Calculated properties

formula, space group, system, functional, remark, result
"bare Si(100), with buckled dimers (p(2×2))", -, "N atom (in C3H8N; bonded to 2 C, and to Si of the surface) of the adsorbed product of the step Hf(NEtMe)4 → Hf(NEtMe)3* + NEtMe*, coverage 0.85 per nm²", r2SCAN ΔSCF on r2SCAN+rVV10 geometries, not checked against measurements; the product may have lower forms, N 1s binding energy shift vs. N bound to 2 C and Hf in gaseous TEMAH 0.26 eV; initial-state contribution to the N 1s core-level shift relative to N bonded to 2 C and Hf in gas-phase Hf(NEtMe)4 1.62 eV; screening contribution to the N 1s binding energy shift with respect to N bound to 2 C and Hf in gaseous TEMAH -1.36 eV
product complex of the gas-phase protolysis CoCp(CO)2 + HCOOH → Co(HCOO)(CO)2 + CpH, -, spin-zero state, ωB97X-D3(BJ), -, "ΔS(298 K, 1 bar) relative to separated reactants -186.1 J/(mol K); sum of Hirshfeld charges on the atoms of the first reactant 0.35 e"
the reaction AlH2(N(CH3)3)* → AlH(N(CH3)3)* + H* on Cu(111), -, -, r2SCAN+rVV10//rev-vdW-DF2, the same calculation in rev-vdW-DF2 missed its lab check, activation barrier relative to the adsorbed reactant 0.12 eV
amorphous indium-zinc oxide (1:1 In:Zn), -, "O atom (bonded to 4 Zn; 3.92 Å from the defect) at an O vacancy holding one H (charge +1; as H on metal; the missing O was bonded to 1 In and 3 Zn; nearest metals Zn at 1.7 Å, In at 2.2 Å, Zn at 2.4 Å, Zn at 2.5 Å and In at 3.3 Å)", HSE06 on r2SCAN geometries, such values missed their lab check; a learned potential made the glass, ¹⁷O quadrupolar coupling constant C_Q 2.15 MHz
alpha-Al2O3, R-3c, "Ir on Al's site, net spin 3 μB at charge +3 and 2 μB at charge +2", r2SCAN, one charge would lose its carrier to a band; such energies were too low in their lab check, "E_em for electron capture at q = +3 (vertical, if radiative) 6.51 eV; optical ionization energy (vertical) for hole detrapping from charge +3 0.64 eV"
CH₃NH₂(ads) → CH₃(ads) + NH₂(ads) on Mo(110), -, -, RPBE//rev-vdW-DF2, "a lower path, on which other bonds change too, may exist; probably too high; only an estimate, as no saddle converged", activation barrier relative to the adsorbed reactant 1.76 eV; transition-state energy referenced to the vapour-phase reactant 1.11 eV
monoclinic HfO2, P21/c, "Hg on Hf's site, net spin 1 μB at charge -3 and 0 μB at charge -4, in a metastable form at charge -3", HISS, "one charge is never the lowest (negative U); it has rearranged away from the named sites; such barriers missed their lab check, and real ones can be far lower", "height of the crossing point above the initial-state minimum in the configuration coordinate diagram, electron capture at q = -3 0.01 eV; Marcus barrier for electron capture in charge state -3 0.03 eV"
the reaction Ni(iPr-amd)2* → Ni(CH3CH(CH3)NC(CH2)NCH(CH3)CH3)(iPr-amd)* + H* on Ni/Si-terminated NiSi(111) precovered with 2.6 Si per nm², -, "1.54 nm² cell, iPr-amd: N,N'-diisopropylacetamidinate", optB88-vdW//rev-vdW-DF2, the same calculation in rev-vdW-DF2 missed its lab check on clean surfaces' barriers; the clean surface was searched harder than the layer; it binds differently on the clean surface, "transition-state energy relative to that on the clean surface, both referenced to the gas phase 1.47 eV"
"GaN (wurtzite), Hf content 18.8% of cation sites, compensating cation vacancies 6.25% of cation sites", -, "0 GPa, one Ga₃₆Hf₉N₄₈ quasirandom supercell, spatially uniform +P to −P switching through P6_3/mmc", HSE06 on r2SCAN+rVV10 geometries, not checked against measurements, polarisation switching barrier 239.7 meV per formula unit
the reaction Al(N(CH3)2)(dmap)* → Al(dmap)* + N(CH3)2* on Al/Ni-terminated NiAl(110), -, dmap: 1-dimethylamino-2-propoxide, r2SCAN+rVV10//rev-vdW-DF2, the same calculation in rev-vdW-DF2 missed its lab check, activation barrier relative to the adsorbed reactant 1.11 eV
P21/c monoclinic phase of HfO₂ with Sr dopants at 3.12% of cation sites and charge-neutralizing O vacancies at 1.56% of sites, -, "coherent with the (111) plane of the polar phase at -2% biaxial strain, in its own most stable orientation, one SQS supercell (Hf₃₁SrO₆₃)", LDA, not checked against measurements; the monoclinic phase is strongly distorted, shortest pseudocubic lattice parameter 4.997 Å; second-longest pseudocubic lattice parameter 5.091 Å; maximum pseudocubic lattice parameter 5.280 Å
free-standing (111) slab of monoclinic (P21/c) ZrO₂ with 5 cation layers, -, "NH₃ adsorbed on both faces, 1 per 49 Å² on each", LDA on r2SCAN+rVV10 geometries, not checked against measurements; sensitive to the arrangement of H, absolute electrostatic potential energy difference between the vacuum regions on either side of the slab 0.00 eV